AgY (Pm-3m), (110) surface, 12.7 Å film | GGA-PBEsol | electronic density of states near the Fermi level (within about 0.2 eV) 0.775 states/eV per atom
BiVC2 (P3m1), two-dimensional crystal, 2-layer slab | vdW-DF-C09 | electronic density of states near the Fermi level (within about 0.2 eV) 0.483 states/eV per atom
(110)-oriented CaF2-type CoSi2 surface, 15.0 Å thin film | GGA-PBE | electronic density of states near the Fermi level (within about 0.2 eV) 0.458 states/eV per atom
Zr2N (P42/mnm) | r²SCAN | electronic density of states near the Fermi level (within about 0.2 eV) 0.451 states/eV per atom
(100)-oriented Mn2FeSn surface (Ama2), 8.6 Å thin film | GGA-PBE (remark: doubtful) | electronic density of states near the Fermi level (within about 0.2 eV) 1.038 states/eV per atom
Nb2AsP (Imm2) | DFT-LDA (remark: doubtful) | electronic density of states near the Fermi level (within about 0.2 eV) 0.175 states/eV per atom | average electron speed at the Fermi level 3.106 10⁵ m/s
Ru2NiAl3 (Cmmm), (010) surface, 18.5 Å film | GGA-PBE | electronic density of states near the Fermi level (within about 0.2 eV) 0.353 states/eV per atom
HfRh3 (Pm-3m) | WC | electronic density of states near the Fermi level (within about 0.2 eV) 0.909 states/eV per atom | average electron speed at the Fermi level 4.190 10⁵ m/s
HfTa2Nb2C5 (Cm), (010) surface, 8.9 Å film | GGA-PBEsol (remark: doubtful) | electronic density of states near the Fermi level (within about 0.2 eV) 0.300 states/eV per atom
(110)-oriented HfW surface (Pm-3m), 7.0 Å thin film | GGA-PBEsol | electronic density of states near the Fermi level (within about 0.2 eV) 1.346 states/eV per atom
(110)-oriented TaNbC2 surface (P4/mmm), 6.7 Å thin film | GGA-PBEsol | electronic density of states near the Fermi level (within about 0.2 eV) 0.409 states/eV per atom
(111)-oriented L12 Ni3Fe surface, 4.0 Å thin film | DFT-LDA (remark: doubtful) | electronic density of states near the Fermi level (within about 0.2 eV) 1.124 states/eV per atom | spin polarisation of the electronic states near the Fermi level -71.54 %
NbCrGe (P-62m) | r²SCAN | electronic density of states near the Fermi level (within about 0.2 eV) 0.540 states/eV per atom
Ta2PdSe6 (C2/m), sheet, 1 layer | rev-vdW-DF2 | electronic density of states near the Fermi level (within about 0.2 eV) 0.148 states/eV per atom
TiCrC2 (R-3m), (11-20) surface, 8.8 Å film | GGA-PBEsol (remark: doubtful) | electronic density of states near the Fermi level (within about 0.2 eV) 0.461 states/eV per atom
(100)-oriented Hf2GeSi3 surface (C2), 8.8 Å thin film | GGA-PBE | electronic density of states near the Fermi level (within about 0.2 eV) 0.429 states/eV per atom
Heusler FeCo2Si | GGA-PBE (remark: doubtful) | electronic density of states near the Fermi level (within about 0.2 eV) 0.827 states/eV per atom | spin polarisation of the electronic states near the Fermi level -55.94 %
CoPtNi (P4/nmm) | GGA-PBEsol (remark: doubtful) | electronic density of states near the Fermi level (within about 0.2 eV) 1.236 states/eV per atom | spin polarisation of the electronic states near the Fermi level -63.47 %
Ta2Si, (101) film, about 10 Å thick, with Ni for the outermost Si | GGA-PBEsol | electronic density of states near the Fermi level (within about 0.2 eV) 1.018 states/eV per atom
NiCu (C2/m), (001) surface, 4.2 Å film | r2SCAN+rVV10 | electronic density of states near the Fermi level (within about 0.2 eV) 1.298 states/eV per atom
(010)-oriented Ta2MoCN2 surface (Amm2), 18.2 Å thin film | r²SCAN | electronic density of states near the Fermi level (within about 0.2 eV) 0.318 states/eV per atom
Ti3Pb (P63/mmc), (0001) surface, 9.5 Å film | r²SCAN | electronic density of states near the Fermi level (within about 0.2 eV) 1.429 states/eV per atom
Ni3Ga, (111) film, about 8 Å thick | GGA-PBEsol (remark: doubtful) | electronic density of states near the Fermi level (within about 0.2 eV) 1.022 states/eV per atom
rock-salt GeC | revPBE | electronic density of states near the Fermi level (within about 0.2 eV) 0.412 states/eV per atom | average electron speed at the Fermi level 6.869 10⁵ m/s
(110)-oriented HfTiC2 surface (P4/mmm), 6.7 Å thin film | rev-vdW-DF2 | electronic density of states near the Fermi level (within about 0.2 eV) 0.244 states/eV per atom
Ni2Cu3, (001) film, about 13 Å thick ({110} on the underlying cubic axes) | GGA-PBE | electronic density of states near the Fermi level (within about 0.2 eV) 1.061 states/eV per atom | spin polarisation of the electronic states near the Fermi level -20.36 % | largest single-site spin moment (m_max) 0.414 μ_B
ZrWC2, (11-20) film, about 9 Å thick (on the ordered crystal's own axes), with Ti for the outermost W | DFT-LDA | electronic density of states near the Fermi level (within about 0.2 eV) 0.380 states/eV per atom | largest single-site spin moment (m_max) 0.000 μ_B
(110)-oriented beta-CoAl surface, 5.9 Å thin film | DFT-LDA | electronic density of states near the Fermi level (within about 0.2 eV) 0.808 states/eV per atom
TiWN (P3m1) | GGA-PBEsol | electronic density of states near the Fermi level (within about 0.2 eV) 0.424 states/eV per atom | average electron speed at the Fermi level 5.246 10⁵ m/s
Ni2GeSi (P21/m) | DFT-LDA | electronic density of states near the Fermi level (within about 0.2 eV) 0.266 states/eV per atom
(001)-oriented FeTi2S4 surface (C2/m), 15.0 Å thin film | DFT-LDA (remark: doubtful) | electronic density of states near the Fermi level (within about 0.2 eV) 0.477 states/eV per atom
B2CTe (P3m1), two-dimensional crystal, 2-layer slab | r²SCAN (remark: doubtful: differences from other cells or methods may come from unequal k-meshes, smearings or other settings) | electronic density of states near the Fermi level (within about 0.2 eV) 0.239 states/eV per atom